Calculated properties

SiF$_{4}$(ads) → SiF$_{3}$(ads) + F(ads) over Cl-precovered (3.1 per nm²) Ru/Si-terminated RuSi(110) of the CsCl type (surface cell area 0.97 nm²) was studied in r²SCAN+rVV10//rev-vdW-DF2 (remark: the same calculation in rev-vdW-DF2 missed its lab check on clean surfaces' barriers; DFT didn't follow the whole path), where its activation energy from the adsorbed reactant equals 0.82 eV, its reverse activation energy relative to the separately adsorbed products equals 1.18 eV and its TS energy vs. gas-phase reactant equals 0.49 eV.
Co-doped Ir(111)/bilayer graphene coincidence interface (one solute in every 0.83 nm², 13:16 surface cells coincident, 13.9° twist, graphene lattice strained by -0.5% and -0.5%) was studied in rev-vdW-DF2 (remark: the same calculation in r2SCAN missed its lab check; an idealized interface, with no sites tried inside the graphene), where its change in ideal work of separation per segregant atom, Rice-Wang thermodynamic model, segregant on the Ir fracture surface (negative if embrittling) equals 0.00 eV.
Within rev-vdW-DF2 with HSE06 band edges, the point defect Cl$_{\mathrm{i}}$ in YAG (Al$_{5}$Y$_{3}$O$_{12}$) (each chemical potential set to the energy per atom of the pure element) (remark: a lower state may be missing; the guest may have taken a host atom's site; not checked against measurements) is found to have a q minimizing the formation energy E$_{f}$(q) at E$_{F}$ = E$_{g}$/2 above the VBM of 0.00 e.
interstitial H in amorphous SnO2 (156-atom sample no. 3, Fermi level at the conduction band minimum, against ½H2) was studied in DD-PBE0 (remark: a learned potential made the glass; the activation energy is too high, to judge by measurements on In-Ga-Zn oxides), where its sum of the lowest formation energy and the long-range migration barrier, charge +1 equals -0.28 eV.
Within r²SCAN molecular dynamics, one impact of a neutral 25 eV Ar atom on amorphous SiO$_{2}$ bearing F, in a rearranged configuration (incident along the normal, aimed at a point 0.1 Å from the highest atom, which is F, on a line that passes 0.10 Å from F 0.8 Å above the top and 1.02 Å from Si 0.4 Å below the top, slab at 0 K, depths below the host's highest atom, negative above it) (remark: the slab is thin for this impact; one trajectory, not a mean; a learned potential made the glass) is found to have a projectile depth at 1.2 fs of -4.06 angstrom, a projectile depth at 7.1 fs of -3.41 angstrom, a projectile depth at 13.1 fs of -2.77 angstrom, a projectile depth at 20 fs of -2.14 angstrom, a projectile depth at 41.5 fs of -1.51 angstrom and a projectile depth at 74.8 fs of -0.93 angstrom.
the aqueous cleavage of the Ge-Si bond of Ge(SiH3)(OH)2-SiH3 (a cluster model of SiGe) by HF2⁻ (6 further explicit waters, etchant at 1 mol/L, associative path) was studied in PBE0-D3(BJ)/SMD//B3LYP-D4 (remark: this method missed its lab check; no saddle was found, so a constrained structure stands in for it), where its ΔG of TS1 for Ge-F bond formation at 25 °C with respect to the separate reactants equals 60.4 kJ/mol.
Vacancy-mediated yttrium diffusion in IrO$_{2}$ (P4$_{2}$/mnm) (on the Ir sublattice, in a pair with one Ir vacancy) was studied in r²SCAN (remark: not checked against measurements; a structure wasn't relaxed in its final electronic state), where its impurity–vacancy binding energy (positive if attractive) equals 0.38 eV.
Within r²SCAN, an O atom (bonded to 3 In; 3.31 Å from the defect) at an O vacancy (charge +2; the missing O was bonded to 2 In and 2 Zn; nearest metals In at 2.4 Å, In at 2.4 Å, Zn at 2.6 Å, Zn at 3.4 Å and Zn at 3.5 Å) in a-In–Ga–Zn–O with cation ratio In:Ga:Zn = 2:1:3 (remark: not checked against measurements; a learned potential made the glass; without the cell's charged background, about 0.2 eV higher per unit of positive charge; with the core hole its sign may differ) is found to have an initial-state O 1s binding energy relative to the average for oxygen in the defect-free film of 0.28 eV and an initial-state O 1s core-level binding energy shift relative to the same atom in the defect-free structure of 0.48 eV.
hydrogen interstitial (H_i) in amorphous In-Zn oxide with In:Zn = 2:1 (N = 168 atoms, sample 7) was studied in HSE06 (relaxed in HSE06) + transition-state theory with r²SCAN prefactors (remark: a learned potential made the glass; the activation energy is too high, to judge by measurements), where its log10 of the diffusion prefactor in cm²/s (charge +1, 100 to 400 °C) equals -1.8.
SiH$_{3}$SiH$_{2}$SiH$_{2}$ at Si-terminated MoSi$_{2}$(112) (tetragonal polymorph) precovered by 1.8 C$_{6}$H$_{6}$ per nm² (surface cell area 1.65 nm²) was studied in rev-vdW-DF2 (remark: an adsorbed state may be short-lived), where its Bader net charge Q$_{ads}$ equals -0.10 e, its ΔWF on adsorption equals 0.12 eV and its highest-frequency harmonic mode of the adsorbate equals 2152 1/cm.
Within harmonic transition-state theory on rev-vdW-DF2, the fragmentation of surface-bound Co(CO)$_{3}$(NO) into Co(CO)$_{3}$ and NO adsorbates on Si-terminated CoSi$_{2}$(111) after preadsorption of 5.4 × 10¹⁴ N atoms/cm² (surface cell area 1.12 nm²) (remark: this method missed its lab check on clean surfaces' barriers; the layer has a lower arrangement that the search missed; the barrier may be too high, as the path starts above the reactants' lowest state; the saddle has no imaginary mode on a rigid slab; the surface itself rearranges; the layer rearranges into a higher form than its reference, and a lower one may exist; may include a further rebuilding of the surface; the layer is metastable) is found to have a log10 of the unblocked reaction probability per gas-surface encounter at 300 °C (no blocking by the layer) of 0.0.
the reaction Co(CO)4* → Co(CO)3* + CO* on Co/Si-terminated CoSi(100) precovered with 20.5 Co per nm² (1.17 nm² cell) was studied in harmonic transition-state theory on RPBE//rev-vdW-DF2 (remark: may be too fast, as any rise to the separated fragments isn't counted), where its reactive sticking coefficient at 300 °C (log10) equals 0.0.
Within HSE06 on r²SCAN geometries, ZnO (P63mc) at a doping level of 2.6×10²¹ cm⁻³ (6.25% substitution of Zn by V) (periodically repeated neutral dopants, lattice constants fixed at the undoped r2SCAN values, no SOC) (remark: this method missed its lab check; the Fermi level is uncertain) is found to have a Fermi energy measured from the top of the valence band of 4.070 eV and a blue shift of the absorption edge of 1.775 eV.
Within PBE0-D3(BJ)//ωB97X-D3(BJ), the gas-phase dissociative ionization e⁻ + W(CO)4(NCMe) → W(CO)3(NCMe)⁺ + CO + 2 e⁻ (NCMe: acetonitrile) (remark: not checked against measurements) is found to have a thermodynamic energy threshold E$_{thr}$ at 0 K of 8.99 eV.
Within HSE06-D3(BJ)//r²SCAN+rVV10, the etch step (*N)3Si(NH2) + HF(g) → (*N)3SiF + NH3(g) (HF replacing NH2, with a neighbouring group of the surface as the proton's relay) on NH$_{2}$/NH-terminated a-Si$_{3}$N$_{4}$ (4.3 NH$_{2}$ nm⁻², 4.3 NH nm⁻²) (four-coordinate Si site, Si-N = 1.72/1.75/1.77/1.77 Å in the initial state, 1.72 Å bond dissociates, 1.16 nm² periodic cell) (remark: not checked against measurements; one patch of a glass that a learned potential made; one site of one small amorphous model; the surface is metastable, as it has a lower form) is found to have an energy change on adsorption of the intact reactant (negative if bound) of -0.94 eV.
Within a mean-field microkinetic model on RPBE//rev-vdW-DF2 (worse than guessing on published processes), a two-step thermal ALD cycle for Ru on Ru(10$\bar{1}$5) (Ru(cymene)(chd) followed by CH$_{3}$OH) (doses: 10 Pa for 2 s then 100 Pa for 10 s, with 5 s purges, chd: 1,3-cyclohexadiene, cymene: p-cymene) (remark: this model missed its lab check; every site acts as a step edge in the model; the precursor already loosens a ligand as it lands; the model has no sink for the precursor's carbon, so any that stays limits growth; unlimited, CVD-like growth from an endless supply of gas, with solid C favoured; not yet steady) is found to have a net per-cycle Ru growth at 300 °C of 3700 atoms/nm².